{"compound": "GaSb", "space_group": "Pa-3", "method": "MACE-MPA-0 (machine-learned potential)", "remark": "doubtful: it includes the strain energy of another functional's geometry", "total energy with respect to the P4/nmm structure [meV atom⁻¹]": -185.3}
{"compound": "WS₃", "space_group": "P6/mmm", "method": "GGA-PBE", "remark": "doubtful: it includes the strain energy of another functional's geometry", "total energy with respect to the P4/nmm structure [meV atom⁻¹]": 40.79}
{"compound": "WO3", "space_group": "Pm-3m", "method": "WC", "total energy with respect to the P4/nmm structure [meV atom⁻¹]": 20.51}
{"compound": "CoNi", "space_group": "R-3m", "method": "EAM (force field)", "total energy with respect to the P4/nmm structure [meV atom⁻¹]": 0.48}
{"compound": "cubic YOF", "space_group": "F-43m", "method": "r²SCAN", "total energy with respect to the P4/nmm structure [meV atom⁻¹]": 30.22}
{"compound": "ordered PbS₀.₅Se₀.₅", "space_group": "P4mm", "method": "rev-vdW-DF2", "total energy with respect to the P4/nmm structure [meV atom⁻¹]": 3.41}
{"compound": "hexagonal NiSe", "space_group": "P6₃/mmc", "method": "SevenNet-0 (machine-learned potential)", "remark": "doubtful: it includes the strain energy of another functional's geometry", "total energy with respect to the P4/nmm structure [meV atom⁻¹]": -6.08}